TaTi3Si4 (Pmmm)
functional: r2SCAN
density of states within about 0.2 eV of the Fermi level: 0.528 states/eV per atom

chromium(III) iodide, free-standing 2D crystal
functional: LDA
lowest optical phonon at the zone centre (negative if imaginary): 50.11 cm⁻¹

Fe4Co3Pd (Im-3m)
functional: PBEsol
formation energy: 0.08 eV per atom

ordered Ge0.375Si0.625 (Cmm2), +1.6% [010] uniaxial strain, lateral dimensions fixed
functional: r2SCAN
energy relative to the unstrained cell: 2.877 meV/atom
uniaxial stress, positive in tension: 2.816 GPa